Simulation summary

crystal & symmetry & system & theory & remark & formation energy E$_{f}$ [eV] \\
\hline
La$_{2}$YPt$_{2}$ & P4/mbm & V$_{Y}^{0}$ defect, vs. pure elements, 30 atoms/cell & SG4 & doubtful: it includes the strain energy of another functional's geometry & 1.5 \\